HSE gives an O vacancy with added 2 H near the interface of amorphous SiO2 on amorphous InGaZnO4 (6.4 Å into the amorphous InGaZnO4 from interface 1) (remark: one site in one model; one charge is only metastable; the glass itself may hold the carrier; the passivant doesn't stay bonded at the defect; includes a wider rearrangement of the stack; an unsure charge correction; its depth differs with its charge; this method missed its lab check) an ε(+4/+2) − E_VBM, a-InGaZnO4 of 2.84 eV.
r²SCAN predicts that Si replacing Hf near the interface of an amorphous HfO2 layer on amorphous InGaZnO4 (2.5 Å into the amorphous HfO2 from interface 2, at a site bonded to 6 O) (remark: one site in one model; the glass itself may hold the carrier; includes a wider rearrangement of the stack; the same calculation in HSE06 missed its lab check) has an ε(+2/0) − E_VBM, a-InGaZnO4 of 0.48 eV.
HISS predicts that O vacancy decorated with 2 H atoms near the amorphous Al2O3/amorphous InGaZnO4 interface (6.6 Å into the amorphous InGaZnO4 from interface 2) (remark: one site in one model; one charge is only metastable; the glass itself may hold the carrier; the passivant doesn't stay bonded at the defect; a nearby site is lower; a lower state of another sort isn't counted; includes a wider rearrangement of the stack; an unsure charge correction; the same calculation in HSE06 missed its lab check) has an ε(+4/+3) − E_VBM, a-InGaZnO4 of 3.77 eV.